Within MACE-MPA-0 (machine-learned potential), Si substituting for Ga in Ag2GaAlO4 in I-4 (1 in 4) is found to have a substitutional energy of -2.98 eV.
A C_N center (5-fold site) in Ca3MnN3 in Cmcm, No. 63 (1 in 12) was studied in PBEsol, where its substitutional energy equals 2.24 eV.
Within PBEsol, Se substituting for Sb in Zn2Si2As3Sb in C2 (1 in 4) is found to have a substitutional energy of -0.10 eV.
A Mn_Cr center in A15 Cr3Si (1 in 24) was studied in MACE-MPA-0 (machine-learned potential), where its substitutional energy equals -0.04 eV.
A Cd_Al center in Al8Cu3Ru in Pm-3m, No. 221 (1 in 32) was studied in r²SCAN+rVV10, where its substitutional energy equals 1.06 eV.
A Pd_Ni center (site 2 of 2) in Ni3Si8Ti in R-3m, No. 166 (1 in 12) was studied in r²SCAN, where its substitutional energy equals 0.87 eV.
Within HSE06, a Se_Cd center in CdP2Si chalcopyrite (1 in 10) is found to have a substitutional energy of 2.36 eV.
A Ge_In center (10-fold site) in In5Ni in I4/mcm, No. 140 (1 in 20) was studied in PBEsol, where its substitutional energy equals 0.22 eV.
A Ga_Mg center in As2GeMg in I-42d, No. 122 (1 in 8) was studied in BLYP+D3 (remark: doubtful: it includes the strain energy of another functional's geometry), where its substitutional energy equals 1.20 eV.
An Al_In center (site 1 of 2) in CdIn2S2Se2 in C2, No. 5 (1 in 10) was studied in PET-OMat-S (machine-learned potential), where its substitutional energy equals -1.02 eV.
A Ca_V center in A15 CoV3 (1 in 24) was studied in PBEsol, where its substitutional energy equals 4.04 eV.
An I_Te center (site 3 of 5) in ordered Mg0.2Hg0.6Zn0.2Te in Cm, No. 8 (1 in 15) was studied in PET-OMat-S (machine-learned potential), where its substitutional energy equals 0.01 eV.